TiN(100) (clean surface), bis(ethylcyclopentadienyl)ruthenium adsorbed on a full inhibitor layer of pivalic acid (bound by tBuCOOH → C5H9O2* + ½ H2; 3.9 per nm²), less one molecule per cell,, 1.78 nm² cell by transition-state theory on optB88-vdW//r2SCAN+rVV10 (remark: not checked against measurements; its electronic state is in doubt; with estimated vibrations) -> base-10 logarithm of the rate constant for desorption of the intact molecule in s⁻¹ at 150 °C 10.4, base-10 logarithm of the rate constant for desorption of the intact molecule in s⁻¹ at 250 °C 11.9, base-10 logarithm of the rate constant for desorption of the intact molecule in s⁻¹ at 350 °C 12.9
clean W(110), bis(ethylbenzene)molybdenum adsorbed on a full inhibitor layer of acetic acid (bound by AcOH → C2H3O2* + ½ H2; 7.4 per nm²), less one molecule per cell,, 1.48 nm² cell by transition-state theory on r2SCAN+rVV10 (remark: not checked against measurements; with estimated vibrations) -> base-10 logarithm of the rate constant for desorption of the intact molecule in s⁻¹ at 150 °C 12.3
methyl-functionalized amorphous SiO2 (model of SiOCH) with 2.8 Si-CH3/nm² and 1.4 OH/nm², tricarbonyl(trimethylenemethane)ruthenium adsorbed on a full inhibitor layer of HCOOH (bound by HCOOH + OH* → CHO2* + H2O; 1.4 per nm²), 1.45 nm² cell by transition-state theory on optB88-vdW//r2SCAN+rVV10 (remark: not checked against measurements; one patch of a glass that a learned potential made; the slab may have a lower form; with estimated vibrations) -> base-10 logarithm of the rate constant for desorption of the intact molecule in s⁻¹ at 150 °C 11.1, base-10 logarithm of the rate constant for desorption of the intact molecule in s⁻¹ at 250 °C 12.3
clean Mo(110), bis(ethylbenzene)molybdenum adsorbed on a full inhibitor layer of pyridine (bound by pyridine → C5H4N* + ½ H2; 4.6 per nm²), 1.54 nm² cell by transition-state theory on rev-vdW-DF2//r2SCAN+rVV10 (remark: not checked against measurements; a structure isn't fully relaxed; with estimated vibrations) -> base-10 logarithm of the rate constant for desorption of the intact molecule in s⁻¹ at 150 °C 11.8
amorphous Si3N4 with 4.3 NH2 and 4.3 NH per nm², (cyclopentadienyl)tris(dimethylamido)hafnium adsorbed on a full inhibitor layer of 1,2,4-triazole (bound by triazole + NH2* → C2H2N3* + NH3; 3.4 per nm²), 1.16 nm² cell by transition-state theory on r2SCAN+rVV10 (remark: not checked against measurements; one patch of a glass that a learned potential made; the slab has a lower form; with estimated vibrations) -> base-10 logarithm of the rate constant for desorption of the intact molecule in s⁻¹ at 150 °C 11.5
Si(100)-(2×1) with Cl-Si-Si-Cl surface dimers (one Cl per dimer atom), tricarbonyl(2,3-dimethylbutadiene)ruthenium adsorbed, 1.18 nm² cell by transition-state theory on optB88-vdW//r2SCAN+rVV10 (remark: not checked against measurements) -> base-10 logarithm of the rate constant for desorption of the intact molecule in s⁻¹ at 150 °C 10.8, base-10 logarithm of the rate constant for desorption of the intact molecule in s⁻¹ at 250 °C 12.2, base-10 logarithm of the rate constant for desorption of the intact molecule in s⁻¹ at 350 °C 13.1
amorphous HfO2 with 6.7 OH/nm², tricarbonyl(trimethylenemethane)ruthenium adsorbed on a full inhibitor layer of trimethoxy(propyl)silane (bound by Si(nPr)(OMe)3 + H* → SiC5H13O2* + CH4O; 2.5 per nm²), 1.19 nm² cell by transition-state theory on optB88-vdW//r2SCAN+rVV10 (remark: not checked against measurements; one patch of a glass that a learned potential made; with estimated vibrations) -> base-10 logarithm of the rate constant for desorption of the intact molecule in s⁻¹ at 150 °C 10.9, base-10 logarithm of the rate constant for desorption of the intact molecule in s⁻¹ at 250 °C 12.2, base-10 logarithm of the rate constant for desorption of the intact molecule in s⁻¹ at 350 °C 13.0
Ge(100)-(2×1) with H-Ge-Ge-H surface dimers (one H per dimer atom), BCl3 adsorbed, 1.28 nm² cell by transition-state theory on optB88-vdW//r2SCAN+rVV10 (remark: not checked against measurements) -> base-10 logarithm of the rate constant for desorption of the intact molecule in s⁻¹ at 150 °C 12.8
AlN(0001), with NH2 on three in four of the top Al atoms and NH3 on the rest, MoO2Cl2 adsorbed, 1.00 nm² cell by transition-state theory on rev-vdW-DF2//r2SCAN+rVV10 (remark: not checked against measurements; includes a surface proton's move; the polar slab has an unscreened field) -> base-10 logarithm of the rate constant for desorption of the intact molecule in s⁻¹ at 150 °C 12.6
bare Ru(0001), (cyclopentadienyl)tris(dimethylamido)hafnium adsorbed on a full inhibitor layer of butanoic acid (bound by nPrCOOH → C4H7O2* + ½ H2; 6.3 per nm²), less one molecule per cell,, 1.57 nm² cell by transition-state theory on r2SCAN+rVV10 (remark: not checked against measurements; with estimated vibrations) -> base-10 logarithm of the rate constant for desorption of the intact molecule in s⁻¹ at 150 °C 12.5
clean Cu(111), HfCl4 adsorbed on a full inhibitor layer of ethanol (bound by EtOH → C2H5O* + ½ H2; 4.7 per nm²), 1.48 nm² cell by transition-state theory on optB88-vdW//r2SCAN+rVV10 (remark: not checked against measurements; with estimated vibrations) -> base-10 logarithm of the rate constant for desorption of the intact molecule in s⁻¹ at 150 °C 12.1, base-10 logarithm of the rate constant for desorption of the intact molecule in s⁻¹ at 250 °C 12.9
amorphous Al2O3 with 7.2 OH per nm², tetrakis(dimethylamido)hafnium adsorbed on a full inhibitor layer of acetic acid (bound by AcOH + OH* → C2H3O2* + H2O; 5.4 per nm²), 1.11 nm² cell by transition-state theory on ωB97M-V//r2SCAN+rVV10 (remark: not checked against measurements; one patch of a glass that a learned potential made; the reference layer relaxed to a lower form; the slab has a lower form; with estimated vibrations) -> base-10 logarithm of the rate constant for desorption of the intact molecule in s⁻¹ at 150 °C 10.1, base-10 logarithm of the rate constant for desorption of the intact molecule in s⁻¹ at 250 °C 12.4